Calculated properties

compound  symmetry  method  min ω_opt(Γ) [1/cm]  maximum zone-center phonon frequency without the nonanalytic correction [1/cm]  in-phase vibration frequency of Y and its periodic replicas [1/cm]
YAu2Si2  I4/mmm  DFT-PBEsol  55  487  112